Calculated properties

Na₂Mg₂BiP (P4mm) was studied in r²SCAN with spin–orbit coupling, where its spin splitting of the valence band equals 0.00 meV, its conduction-electron spin splitting equals 36 meV and its k-linear conduction-band spin-splitting coefficient equals 0.91 eV Å.
Ag₂As₃ (C2/m) was studied in r²SCAN with spin–orbit coupling, where its spin splitting of the valence band equals 0.00 meV, its coefficient α of the SOC-induced valence-band spin splitting equals 0.00 eV Å, its conduction-electron spin splitting equals 0.00 meV and its k-linear conduction-band spin-splitting coefficient equals 0.00 eV Å.
AlPSe (C2/m) was studied in r²SCAN with spin–orbit coupling, where its spin splitting of the valence band equals 0.00 meV, its coefficient α of the SOC-induced valence-band spin splitting equals 0.00 eV Å, its conduction-electron spin splitting equals 0.00 meV and its k-linear conduction-band spin-splitting coefficient equals 0.00 eV Å.
Within r²SCAN with spin–orbit coupling, C4H8N2O5 (Pnma) is found to have a spin splitting of the valence band of 0.00 meV, a coefficient α of the SOC-induced valence-band spin splitting of 0.00 eV Å, a conduction-electron spin splitting of 0.00 meV and a k-linear conduction-band spin-splitting coefficient of 0.00 eV Å.
Sr2BN2Cl (Pnma) was studied in r²SCAN with spin–orbit coupling, where its spin splitting of the valence band equals 0.00 meV, its coefficient α of the SOC-induced valence-band spin splitting equals 0.00 eV Å, its conduction-electron spin splitting equals 0.00 meV and its k-linear conduction-band spin-splitting coefficient equals 0.00 eV Å.
Within r²SCAN with spin–orbit coupling, LaB3O6 (C2/c) is found to have a spin splitting of the valence band of 0.00 meV, a coefficient α of the SOC-induced valence-band spin splitting of 0.00 eV Å, a conduction-electron spin splitting of 0.00 meV and a k-linear conduction-band spin-splitting coefficient of 0.00 eV Å.
Within r²SCAN with spin–orbit coupling, C₁₄H₁₉NO₅ (P1) is found to have a spin splitting of the valence band of 0.00 meV and a conduction-electron spin splitting of 0.00 meV.
Ba₂CeThP₄ (P2/m) was studied in r²SCAN with spin–orbit coupling, where its spin splitting of the valence band equals 0.00 meV, its coefficient α of the SOC-induced valence-band spin splitting equals 0.00 eV Å, its conduction-electron spin splitting equals 0.00 meV and its k-linear conduction-band spin-splitting coefficient equals 0.00 eV Å.